First-principles data

With r2SCAN, we obtain for Mn₈NbNi₃ [P3m1, #156] (remark: doubtful) a magnetic moment per atom of 0.9 μB/atom.